compound & symmetry & case & theory & result \\
\hline
La2BiSbTe2 & P-4m2 & neutral Te interstitial, 24-atom cell & LDA & calculated E$_{gap}$ (HOMO-LUMO) 0.000 eV \\
Zr$_2$CuNaF$_{11}$ & P$\bar{1}$ & neutral fluorine vacancy (site 5 of 6), 30 atoms/cell & r²SCAN0 & calculated E$_{gap}$ (HOMO-LUMO) 0.681 eV; net spin magnetic moment per cell 1 μB; largest local spin magnetic moment μ$_{spin}$ 0.490 μB \\
wolframite-type WZnO$_4$ & - & selenium substitutional on zinc, 1/4 substitution & r²SCAN+rVV10 & calculated E$_{gap}$ (HOMO-LUMO) 1.343 eV \\
Sn$_2$ZrHfS$_8$ & I$\bar{4}$m2 & neutral hafnium self-interstitial, 24 atoms/cell & LAK & calculated E$_{gap}$ (HOMO-LUMO) 0.335 eV \\